According to r²SCAN+rVV10, the reaction PhNMe2 → C8H10N* + H* (by C-H scission; PhNMe2 = N,N-dimethylaniline) on pristine W(110) (1.13 nm² cell) has a transition-state Bader charge of the reacting C atom of 0.10 e and a transition-state Bader charge of the reacting H atom of -0.09 e.